{"compound": "hexagonal Ca3Au2AgIn3(10-10)", "space_group": "P-62m", "system": "film thickness 13.7 Å", "method": "WC", "remark": "doubtful", "density of states within about 0.2 eV of the Fermi level [states/eV per atom]": 0.472}
{"compound": "orthorhombic CoGa2Al6(001)", "space_group": "Immm", "system": "film thickness 18.7 Å", "method": "LDA", "density of states within about 0.2 eV of the Fermi level [states/eV per atom]": 0.366}
{"compound": "Hf4AlP", "space_group": "P4/mcc", "system": "(101) surface, 8.2 Å film", "method": "MVS", "density of states within about 0.2 eV of the Fermi level [states/eV per atom]": 0.618}
{"compound": "tetragonal Mg4ScRh5(110)", "space_group": "P4/mmm", "system": "film thickness 4.4 Å", "method": "HSE06", "density of states within about 0.2 eV of the Fermi level [states/eV per atom]": 0.457}
{"compound": "RuIr2Co", "system": "slab model of the (100) surface, ~8 Å slab cut parallel to the {110} planes of the tetragonal parent structure", "method": "LDA", "density of states within about 0.2 eV of the Fermi level [states/eV per atom]": 1.652, "spin polarisation near the Fermi level [%]": -3.53, "largest spin moment on one atom [μB]": 1.212}
{"compound": "TaMo5", "space_group": "P-3m1", "system": "(10-10) surface, 11.6 Å film", "method": "r2SCAN", "density of states within about 0.2 eV of the Fermi level [states/eV per atom]": 0.666}
{"compound": "tetragonal Au5Ag4Ge(101)", "space_group": "P4/mmm", "system": "film thickness 11.4 Å", "method": "PBEsol+D3(BJ)", "density of states within about 0.2 eV of the Fermi level [states/eV per atom]": 0.328}
{"compound": "trigonal CoAu2CuSn4(11-20)", "space_group": "P3m1", "system": "film thickness 10.3 Å", "method": "HSE06", "density of states within about 0.2 eV of the Fermi level [states/eV per atom]": 0.464}